First-principles data

Calculations on ordered Bi2Se2.5S0.5 (space group C2/m) with HSE06 yield a computed direct band gap of 0.75 eV, a computed energy gap including spin-orbit interaction of 0.08 eV and a computed minimum direct band gap with spin-orbit coupling of 0.29 eV.
With HSE06, we obtain for Cs3KAg2Sb2 (space group Pm) a computed direct band gap of 1.64 eV, a computed energy gap including spin-orbit interaction of 1.62 eV and a computed minimum direct band gap with spin-orbit coupling of 1.62 eV.